{"compound": "rutile SnO2", "system": "vacancy on the tin sublattice (V_{Sn}), charge -3, spin 1/2, about C1 symmetry, nucleus: Sn with 6 O at 2.01 to 2.08 Å, 2.06 Å from the atom with the most spin", "method": "r2SCAN on HSE06 geometries", "remark": "the isotropic part lacks core polarization", "isotropic ¹¹⁹Sn hyperfine coupling constant A_iso [MHz]": 259, "axial hyperfine parameter b(¹¹⁹Sn) in A∥ = a + 2b [MHz]": 5.45}